First-principles data

Sc$_2$GeTe$_4$ [C2/m]; Meep, on r²SCAN+rVV10 with the gap of HSE06; efficiency of one zone of a flat lens at a wavelength of 633 nm 9.0 %